{"compound": "aqueous [Ni(C4H5O6)(H2O)4]⁺", "system": "octahedral, triplet, ligand bound by 1 alcohol OH and 1 carboxyl O, protonated at alcohol O, carboxyl O and coordinated alcohol O; ligand, in any protonation state: L-tartrate", "method": "B3LYP-D4/C-PCM with 12 explicit outer waters", "mean bond length from Ni to the ligand's alcohol OH [Å]": 2.070, "mean bond length from Ni to the ligand's carboxyl O [Å]": 2.071, "mean bond length from Ni to water [Å]": 2.095, "number of hydrogen bonds donated to the outer waters": 9, "number of hydrogen bonds accepted from the outer waters": 4}